Simulation summary

* precursor complex in the gas-phase ligand metathesis of SiH₂I₂ with Al(C₂H₅)₃ giving SiHI₂CH₂CH₃ and AlH(C₂H₅)₂, multiplicity = 1: ωB97X-D3(BJ) entropy at 298 K and 1 bar relative to the separated reactants -177.2 J/(mol K), I-Al distance (additional bond between the two reactants) 2.90 Å, I-Al Mayer bond order (additional bond between the two reactants) 0.30, total Hirshfeld charge on the first reactant's atoms 0.26 e
* CoCl₂···H pre-reaction complex for gas-phase abstraction leading to CoCl + HCl, S = 1: ωB97X-D3(BJ) entropy at 298 K and 1 bar relative to the separated reactants -93.3 J/(mol K), Co-H distance (additional bond between the two reactants) 1.45 Å, Co-H Mayer bond order (additional bond between the two reactants) 0.84, total Hirshfeld charge on the first reactant's atoms -0.05 e, net spin population on the first reactant's atoms 2.14